{"compound": "the reaction Ru(acac)2(CO)2* → Ru(CH3C(O)CC(CH3)O)(acac)(CO)2* + H* on Al-terminated RuAl(100) precovered with 1.9 acac per nm²", "system": "1.61 nm² cell, acac: acetylacetonate", "method": "optB88-vdW//rev-vdW-DF2", "remark": "the same calculation in rev-vdW-DF2 missed its lab check on clean surfaces' barriers; an adsorbed state may be short-lived", "activation barrier from the adsorbed reactant [eV]": 0.72}
{"compound": "SiH3Cl* dissociation to SiH2Cl* and H* on the Ni/Si-terminated NiSi(111) surface at a preadsorbed Ni coverage of 7.8 nm⁻²", "system": "1.16 nm² cell", "method": "RPBE//rev-vdW-DF2", "remark": "not checked against measurements; an adsorbed state may be short-lived; it may split as it lands", "reaction energy (each species adsorbed separately) [eV]": -0.96}
{"compound": "beta-Si3N4", "system": "substitutional B impurity at the Si site neighboring a substitutional P impurity at the Si site, charge +1, C1 symmetry", "method": "RPBE at r2SCAN's lattice", "remark": "the defect has a further local mode, which wasn't calculated", "mean distance from P to 4 N neighbours (for the defect's P, 84-site cell, one k-point) [Å]": 1.670, "mean distance from B to 2 N neighbours (for the defect's B, 84-site cell, one k-point) [Å]": 1.574}
{"compound": "α-cristobalite SiO2(101) with 4.9 single silanols per nm²", "system": "band of the O-H stretch of weakly hydrogen-bonded OH bonded to Ru and Si (one mode per cell) at the reacting site after the step O-Ru(EtCp)* + N2H4 → O-Ru(NHNH2)* + EtCpH (earlier: Ru(EtCp)(dmpd) binds at O-H and loses dmpd as Hdmpd; dmpd = 2,4-dimethylpentadienyl), 1.6 nm² cell", "method": "rev-vdW-DF2", "remark": "such values missed their lab check in r2SCAN+rVV10; the product may have lower forms", "harmonic wavenumber [cm-1]": 3417}
{"compound": "O vacancy with added 2 H near the interface of amorphous Al2O3 on SnO(001)", "system": "1.1 Å into the amorphous Al2O3 from interface 1", "method": "r2SCAN+rVV10", "remark": "one site in one model; one charge is only metastable; the same calculation in HSE06 missed its lab check", "transition level above valence band of SnO (+2/0) [eV]": -0.52}
{"compound": "heavily doped AlP (F-43m) with 1.56% substitution of Al by Mg ([Mg] = 3.8×10²⁰ cm⁻³)", "system": "periodic array of neutral dopants, at the undoped r2SCAN lattice, no spin-orbit coupling", "method": "r²SCAN", "remark": "the same calculation in HSE06 missed its lab check", "optical effective mass (undoped host with as many holes in rigid bands) [m_e]": 0.627, "unscreened plasma energy (undoped host with as many holes in rigid bands) [eV]": 0.914}
{"compound": "non-crystalline In-Zn oxide of metal composition In:Zn = 2:1", "system": "In atom (bonded to 6 O; 3.74 Å from the defect) at an O vacancy (charge +2; the missing O was bonded to 3 In and 1 Zn; nearest metals Zn at 2.0 Å, In at 2.4 Å, In at 2.5 Å, In at 2.6 Å and In at 3.3 Å)", "method": "HSE06 on r2SCAN geometries", "remark": "such values missed their lab check, which had only other elements; a learned potential made the glass", "quadrupole coupling C_Q of ¹¹⁵In [MHz]": -116}
{"compound": "the reaction CH2C(O)CHC(O)O* → CH2C(O)CHCO* + O* on Pt(111)", "method": "RPBE//rev-vdW-DF2", "remark": "not checked against measurements", "reaction energy (each species adsorbed separately) [eV]": 0.38}
{"compound": "GaN(0001) covered with ¾ Cl per top-layer Ga", "system": "one impact of a neutral 35 eV Ar atom, incident along the normal, on a line that passes 1.42 Å from Cl 1.8 Å above the top and 0.16 Å from Ga 0.1 Å below the top, slab at 0 K, at the moment of the greatest force on the projectile", "method": "r2SCAN molecular dynamics", "remark": "one trajectory, not a mean", "force on the projectile [eV/Å]": 27.2, "distance from the projectile to the nearest Ga atom [Å]": 1.65, "depth of the projectile (below the host's highest atom, negative above it) [Å]": -1.13}
{"compound": "non-crystalline Ga-Zn oxide of metal composition Ga:Zn = 1:5", "system": "Zn atom (bonded to 4 O; 2.67 Å from the defect) at interstitial H (charge +1; as a hydroxyl; nearest metals Zn at 2.5 Å, Ga at 2.5 Å, Zn at 2.5 Å, Zn at 2.6 Å and Zn at 2.7 Å)", "method": "HSE06 on r2SCAN geometries", "remark": "such values missed their lab check; a learned potential made the glass", "quadrupole coupling C_Q of ⁶⁷Zn [MHz]": 32.6}
{"compound": "the gas-phase protolysis Hf(OH)2F2 + H2O → Hf(OH)3F + HF", "method": "collision-limit rate theory on PW6B95-D3(BJ)//ωB97X-D3(BJ)", "remark": "the same calculation in ωB97M-V missed its lab check on rates; no saddle was found, and the real rate may be far lower", "log10 of an upper bound on the rate constant in cm³ molecule⁻¹ s⁻¹ (100 °C, high-pressure limit)": -16.2, "log10 of an upper bound on the rate constant in cm³ molecule⁻¹ s⁻¹ (200 °C, high-pressure limit)": -14.7, "log10 of an upper bound on the rate constant in cm³ molecule⁻¹ s⁻¹ (300 °C, high-pressure limit)": -13.6, "log10 of an upper bound on the rate constant in cm³ molecule⁻¹ s⁻¹ (400 °C, high-pressure limit)": -12.9}
{"compound": "hexagonal La2O3", "system": "substitutional F impurity at the O site neighboring a substitutional Ge impurity at the La site, charge -1, spin 1/2, on the O site with 4 La at a mean 2.39 Å, about C1 symmetry, nucleus: Ge with 2 O at 1.93 to 1.99 Å and 1 La at 3.24 Å, part of the defect and with the most spin", "method": "HSE", "remark": "this charge is never the stable one; the isotropic part lacks core polarization", "principal ⁷³Ge hyperfine value (smallest in size) [MHz]": -9.05, "principal ⁷³Ge hyperfine value (middle in size) [MHz]": 69.3, "principal ⁷³Ge hyperfine value (largest in size) [MHz]": 71.8}
{"compound": "N_O point defect close to the interface of amorphous Al2O3 on amorphous InGaZn4O7", "system": "6.4 Å into the amorphous InGaZn4O7 from interface 1, at a site bonded to 1 Ga + 1 In + 2 Zn", "method": "TASK", "remark": "one site in one model; the glass itself may hold the carrier; includes a wider rearrangement of the stack; the same calculation in HSE06 missed its lab check", "transition level above valence band of amorphous InGaZn4O7 (+2/+1) [eV]": 0.59, "transition level above valence band of amorphous InGaZn4O7 (+1/-1) [eV]": 0.44}
{"compound": "reaction Al(CH3)2Cl* → Al(CH3)Cl* + CH3* on Al/Sc-terminated Al3Sc(111) precovered with 2.5 Me-amd per nm²", "system": "2.03 nm² cell, Me-amd: N,N'-dimethylacetamidinate", "method": "RPBE//rev-vdW-DF2", "remark": "the layer rearranges into a higher form than its reference, and a lower one may exist; the reactant is unbound in this method, so this means little", "activation barrier from the adsorbed reactant [eV]": 1.02}
{"compound": "wurtzite AlN", "space_group": "P63mc", "system": "Zr on Al's site, charge -1, 2 unpaired electrons", "method": "HSE06 (partly with r2SCAN force constants) + T-matrix", "remark": "not checked against measurements; the defect's scattering is probably a little low; a charged defect's resonance can depend on the cell's size; leaves out scattering by the defect's spin or reorientation; from a small supercell, whose images affect the defect strongly", "lowest resonant phonon-scattering frequency (sharp or broad, from the scattering phase shifts) [THz]": 4.1}
{"compound": "Ta2N", "space_group": "P-31m, no. 162", "system": "Cr interstitial migration", "method": "r²SCAN", "Bader charge of Cr (at the transition state) [e]": -0.10, "magnetic moment of Cr (at the transition state) [μB]": 0, "relaxation volume (at the transition state) [Å³]": 13.8, "shortest Cr-Ta distance (at the transition state) [Å]": 2.09, "shortest Cr-N distance (at the transition state) [Å]": 2.24}
{"compound": "clean, dimer-reconstructed Si0.5Ge0.5(100) with buckled dimers in a p(2×2) cell", "system": "etch step PF3(g) → F (on 1 Si) + PF2 (on 1 Ge) (PF3 breaking its P-F bond), 1.22 nm² cell", "method": "r2SCAN+rVV10", "remark": "one random arrangement of the alloy", "change in the cell's outward dipole (at the transition state, from the surface before the step) [e Å]": -0.03, "Hirshfeld charge of the reacting Ge atom (at the transition state) [e]": -0.07, "Hirshfeld charge of the reacting P atom (at the transition state) [e]": 0.41, "Hirshfeld charge of the reacting F atom (at the transition state) [e]": -0.11, "change in the cell's outward dipole (with the products adsorbed, from the surface before the step) [e Å]": -0.16}
{"compound": "ordered Hf0.5Zr0.5O2", "space_group": "P-1, no. 2", "system": "Ar at an interstitial site, an ordered alloy", "method": "r²SCAN", "Bader charge of the Ar atom (defect charge +2) [e]": -0.04, "Bader charge of the Ar atom (defect charge 0) [e]": -0.06}
{"compound": "amorphous In-Ga-Zn-O (In:Ga:Zn = 4:1:1)", "system": "Ga atom (bonded to 4 O; 3.37 Å from the defect) at an O vacancy (charge 0; the missing O was bonded to 4 In; nearest metals In at 2.0 Å, In at 2.1 Å, In at 2.5 Å, In at 2.7 Å and Ga at 3.4 Å)", "method": "r²SCAN", "remark": "not checked against measurements; a learned potential made the glass; with the core hole its sign may differ", "initial-state Ga 1s binding-energy shift (relative to its element's mean in the defect-free film) [eV]": -0.25, "initial-state Ga 1s binding-energy shift (relative to the same atom without the defect) [eV]": -0.10}
{"compound": "alpha-quartz GeO2", "system": "substitutional Al impurity at the Ge site, net spin 2 μB at charge +1 and 1 μB at charge 0, in a metastable form at charge 0", "method": "HSE", "transition level above valence band (+1/0) [eV]": 0.61, "transition level below conduction band (+1/0) [eV]": 4.97}
{"compound": "gas-phase activation of CH4 by Ir(Me-amd)(CO)2 to give the oxidative addition product IrH(Me-amd)(CH3)(CO)2", "system": "Me-amd: N,N'-dimethylacetamidinate", "method": "r2SCAN-D4//ωB97X-D3(BJ)", "remark": "the same calculation in ωB97M-V missed its lab check on transition metals' reaction enthalpies", "reaction enthalpy at 298 K [kJ/mol]": 40.3}
{"compound": "Al on the Si site at the tetragonal MoSi2(110)/Ru(0001) coincidence interface", "system": "one solute atom per 1.24 nm², matched at 7:19 surface cells, rotated by 4.2°, Ru strained by 1.6% and 1.3%", "method": "r²SCAN", "remark": "not checked against measurements; an idealized interface, with no sites tried inside the Ru; the conductor would break within itself first", "free-surface segregation energy from a substitutional site in bulk MoSi2 (negative if bound) (solute on the MoSi2 fracture surface) [eV]": -0.26}
{"compound": "Ge(110), with one H on each top Ge atom, after replacing 0.7 H per nm² by Br", "system": "1.36 nm² cell", "method": "r2SCAN+rVV10", "number of broken back bonds in the cell": 0}
{"compound": "amorphous In-Ga oxide (In:Ga = 3:1)", "system": "O atom (bonded to 3 In; 3.55 Å from the defect) at an O vacancy holding one H (charge +1; as H on metal; the missing O was bonded to 4 In; nearest metals In at 1.9 Å, In at 2.3 Å, In at 2.6 Å, In at 2.8 Å and In at 3.3 Å)", "method": "r²SCAN", "remark": "such values missed their lab check; a learned potential made the glass", "quadrupole coupling C_Q of ¹⁷O [MHz]": 6.53, "field-gradient asymmetry η": 0.37}
{"compound": "hydroxylated bixbyite Y2O3(111), with 3.1 bridging OH per nm²", "system": "surface Y atom (bonded to 5 O, and to O of the adsorbate; 1.5 Å below the adsorbate-free surface's top heavy atom; one of 2 alike) beside reacted acetic acid (split into C2H3O2 (on Y) and H (on O)), coverage 0.52 per nm²", "method": "PBEsol ΔSCF on r2SCAN+rVV10 geometries", "remark": "its lab check passed, but had no case like this; other products may be lower; less sure for a transition metal in a compound", "core-level Y 3d5/2 binding-energy shift (relative to the substrate's own line) [eV]": 0.52}
{"compound": "a parallel bilayer of GaSe midway between AbbA BccB and AbbA CaaC stacking", "system": "under a vertical pressure of 4 GPa, sites lettered from the bottom, anions in capitals", "method": "DFT-LDA", "remark": "not checked against measurements", "energy (enthalpy) relative to AbbA BccB stacking [meV per unit cell]": 52.00, "interlayer spacing between the facing atomic planes [Å]": 2.796}
{"compound": "reaction Me-amd* + HI* → HMe-amd* + I* on Co(0001)", "system": "HMe-amd: N,N'-dimethylacetamidine, Me-amd: N,N'-dimethylacetamidinate", "method": "r2SCAN+rVV10//rev-vdW-DF2", "remark": "not checked against measurements", "reaction energy (each species adsorbed separately) [eV]": -1.78}
{"compound": "monoclinic HfO2", "space_group": "P21/c", "system": "Sc on Hf's site next to Sc on Hf's site, in its lowest form at each charge", "method": "HSE", "remark": "the pair may not be bound; not checked against measurements", "change in formation energy at a hydrostatic volume change of -1.5% (charge -2, Fermi level at the valence band top) [meV]": 49, "change in formation energy at a hydrostatic volume change of +1.5% (charge -2, Fermi level at the valence band top) [meV]": -20, "change in formation energy at -2% biaxial strain in the (001) plane (charge -2, Fermi level at the valence band top) [meV]": 205, "change in formation energy at +2% biaxial strain in the (001) plane (charge -2, Fermi level at the valence band top) [meV]": -138, "change in formation energy at -1% strain under uniaxial stress along [100] (charge -2, Fermi level at the valence band top) [meV]": 88, "change in formation energy at +1% strain under uniaxial stress along [100] (charge -2, Fermi level at the valence band top) [meV]": -85}
{"compound": "amorphous Ga-Zn oxide (Ga:Zn = 5:1)", "system": "O atom (bonded to 3 Ga; to 2 Ga and 1 Zn without the defect; 2.29 Å from the defect) at an O vacancy holding two H (charge +2; as one H on metal and a hydroxyl; the missing O was bonded to 3 Ga; nearest metals Ga at 1.9 Å, Ga at 2.0 Å, Ga at 2.1 Å, Zn at 3.0 Å and Ga at 3.1 Å)", "method": "r²SCAN", "remark": "such values missed their lab check; a learned potential made the glass", "quadrupole coupling C_Q of ¹⁷O [MHz]": 7.24, "field-gradient asymmetry η": 0.16}
{"compound": "gas-phase ligand exchange Ti(N(CH3)2)2Cl2 + Al(CH3)3 → Ti(N(CH3)2)(CH3)Cl2 + Al(N(CH3)2)(CH3)2", "method": "CCSD(T)//ωB97X-D3(BJ)", "remark": "not checked against measurements", "reaction enthalpy at 298 K [kJ/mol]": 32.2}
{"compound": "(2×2)-O_fcc/Ir(111) at θ_O = 0.25", "system": "C atom (in C3H9AlN; bonded to 3 H and N; one of 3 alike) of reacted AlH3(NMe3) (split into C3H11AlN (on Ir and O) and H (on Ir)), coverage 0.98 per nm²", "method": "r2SCAN ΔSCF on r2SCAN+rVV10 geometries", "remark": "not checked against measurements; other products may be lower", "initial-state part of the C 1s shift (relative to C bonded to 3 H and N in gaseous AlH3(NMe3), after adding the adsorbate-free surface's work function) [eV]": 1.95}
{"compound": "reaction HfCp2(NH)Cl* → HfCp2Cl* + NH* on Hf/N-terminated HfN(100)", "method": "rev-vdW-DF2", "remark": "this method missed its lab check; a lower path, on which other bonds change too, may exist; the barrier may be too low, as DFT didn't follow the whole path; the barrier may be far too high, as the path may not begin at the reactant's lowest pose", "activation barrier from the adsorbed reactant [eV]": 2.09}